{"formula": "Ir(111) (clean surface)", "case": "ordered monolayer of the carboxylic acid C7H6O2 (R-COOH → RCOO* + ½ H2, R = phenyl)", "xc": "rev-vdW-DF2", "remark": "not checked against measurements; a thicker slab probably binds a little more strongly; a small difference, which magnifies errors", "differential reaction energy per molecule from 3.93 to 4.49 molecules/nm² (negative = favorable) [eV]": -0.7, "differential reaction energy per molecule from 4.49 to 5.24 molecules/nm² (negative = favorable) [eV]": -0.9}
{"formula": "clean monoclinic HfO2(001)", "case": "ordered monolayer of the phosphonic acid C7H9O3P (R-PO(OH)2 → RPO3H* + H*, R = benzyl, H* on a surface anion)", "xc": "BEEF-vdW on rev-vdW-DF2 geometries", "remark": "not checked against measurements; the surface may rebuild to a lower form; a small difference, which magnifies errors; at one density or more, includes a rearrangement of the surface; at one density or more, protons moved, so the layer isn't quite the equation's product", "differential reaction energy per molecule from 2.53 to 3.79 molecules/nm² (negative = favorable) [eV]": -2.0}
{"formula": "bare (010) facet of the β polymorph of Ga2O3", "case": "ordered monolayer of the alcohol C18H38O (R-OH → RO* + H*, R = octadecyl, H* on a surface anion)", "xc": "BEEF-vdW on rev-vdW-DF2 geometries", "remark": "not checked against measurements; the uncoated surface has a lower, rebuilt form; a small difference, which magnifies errors", "differential reaction energy per molecule from 2.91 to 4.37 molecules/nm² (negative = favorable) [eV]": -2.0}
{"formula": "Al(111) (clean surface)", "case": "ordered monolayer of the sulfonic acid C8H18O3S (R-SO3H → RSO3* + ½ H2, R = octyl)", "xc": "rev-vdW-DF2", "remark": "not checked against measurements; a thicker slab binds a little more weakly; a small difference, which magnifies errors", "differential reaction energy per molecule from 3.63 to 4.15 molecules/nm² (negative = favorable) [eV]": -2.8, "differential reaction energy per molecule from 4.15 to 4.84 molecules/nm² (negative = favorable) [eV]": -1.7}
{"formula": "Ni(111) (clean surface)", "case": "ordered monolayer of the thiol C11H24S (R-SH → RS* + ½ H2, R = undecyl)", "xc": "optB88-vdW on rev-vdW-DF2 geometries", "remark": "not checked against measurements; a small difference, which magnifies errors", "differential reaction energy per molecule from 3.85 to 4.81 molecules/nm² (negative = favorable) [eV]": -3.0, "differential reaction energy per molecule from 4.81 to 5.50 molecules/nm² (negative = favorable) [eV]": -2.9}
{"formula": "rutile SnO2, clean (110) surface", "case": "ordered monolayer of the alcohol C8H18O (R-OH → RO* + H*, R = octyl, H* on a surface anion)", "xc": "optB88-vdW on rev-vdW-DF2 geometries", "remark": "not checked against measurements; sensitive to the slab's thickness; a small difference, which magnifies errors", "differential reaction energy per molecule from 2.33 to 3.11 molecules/nm² (negative = favorable) [eV]": -2.2}
{"formula": "clean AlN(10-10) surface", "case": "ordered monolayer of the phosphonic acid C6H7O3P (R-PO(OH)2 → RPO3H* + H*, R = phenyl, H* on a surface anion)", "xc": "rev-vdW-DF2", "remark": "not checked against measurements; a small difference, which magnifies errors; at one density or more, protons moved, so the layer isn't quite the equation's product; at one density or more, the molecules pull a cation off the surface, and may etch it", "differential reaction energy per molecule from 3.24 to 4.32 molecules/nm² (negative = favorable) [eV]": -3.1}
{"formula": "clean RuAl(110) surface", "case": "ordered monolayer of the carboxylic acid C5H10O2 (R-COOH → RCOO* + ½ H2, R = butyl)", "xc": "r2SCAN+rVV10 on rev-vdW-DF2 geometries", "remark": "not checked against measurements; r2SCAN+rVV10's magnetism here may be an artefact; a small difference, which magnifies errors", "differential reaction energy per molecule from 3.19 to 3.99 molecules/nm² (negative = favorable) [eV]": -1.4, "differential reaction energy per molecule from 3.99 to 5.32 molecules/nm² (negative = favorable) [eV]": -1.7}